* W$_2$MoSe$_4$S$_2$ in P3m1: r2SCAN+rVV10 computed least direct gap 0.89 eV, computed band gap with spin-orbit coupling 0.64 eV
* FeSn(BO$_3$)$_2$ in P-1, temp. 300 K: r2SCAN+U lattice thermal conductivity 13 W/(m K), isotopically pure lattice thermal conductivity 14 W/(m K), lattice thermal conductivity in 100 nm grains 8.1 W/(m K), lattice thermal diffusivity 5.0 mm²/s, isochoric heat capacity 2.63 MJ/(m³ K), heat capacity weighted anharmonic linewidth percent of frequency 1.0